r2SCAN+rVV10 gives CsCuS4 (P212121) an average Bader volume of Cs of 36.5 Å3, an average Bader volume of Cu of 13.7 Å3 and an average Bader volume of S of 25.6 Å3.

DFT-HSE06 predicts that ordered Rb0.5K0.5InI2 (P2/m, #10) has a calculated band gap of 3.1 eV.

DFT-r2SCAN gives La5Sc2Mg (I4mm) an atomic volume of 32 Å^3/atom.

DFT-r2SCAN gives Sr2SnF8 (Cm) an electron effective mass for density of states calculations of 0.83 mₑ, a N_c at room temperature of 1.9e+19 per cm³, an energy offset of the second conduction band from the first of 3.83 eV, an effective hole mass of 11 mₑ, a m_h* (DOS) of 15 mₑ and an effective density of states in the valence band at room temperature of 1.5e+21 per cm³.

r2SCAN+U predicts that CaCoSi2O6 pyroxene has a 11 component of the elastic stiffness tensor in Voigt notation of 213 GPa, a 12 component of the elastic stiffness tensor in Voigt notation of 86.2 GPa, a 13 component of the elastic stiffness tensor in Voigt notation of 68.4 GPa, a 22 component of the elastic stiffness tensor in Voigt notation of 172 GPa, a 23 component of the elastic stiffness tensor in Voigt notation of 72.8 GPa and a 33 component of the elastic stiffness tensor in Voigt notation of 275 GPa.

r2SCAN+rVV10 gives MFM-300(V(IV)) (C16H6O10V2) a mean combined spin moment of each V atom and the polarization it induces of 1 μ_B.

r2SCAN+rVV10 predicts that Y8Si3Te4Se (R-3m, #166) has a Fermi-level density of states g(E_F) in the presence of SOC of 0.27 per eV per atom.

r2SCAN+rVV10 predicts that La2Cl5 (P21/m, #11) has a 46 component of the elastic stiffness tensor in Voigt notation of -3.3 GPa.

DFT-HSE06 gives K3Cu2HP4O14 (P-1, #2) a magnitude of the largest Cu magnetic moment within atomic spheres of 0.79 μ_B.

DFT-r2SCAN gives ZrPd6Au2 (P42/mnm, #136) an Im ε_inter at ħω = 3 eV of 21 and an Im ε_inter at ħω = 5 eV of 5.9.

DFT-r2SCAN predicts that ordered Ba0.5Ca0.5Ge (Pnma, #62) has a density of states at the Fermi level of 0.24 per eV per atom.

r2SCAN + spin-orbit coupling gives Ni2PtCu3 (R-3m, #166) a magnetocrystalline anisotropy constant of 0.79 MJ/m³, a MCA energy of 0.18 meV per magnetic atom, a μ₀H_K of 9.1 T, a κ (magnetic hardness) of 4.57, a theoretical limit of the magnetic energy product (BH)_max of 9 kJ/m³ and a spin magnetisation of 0.22 T.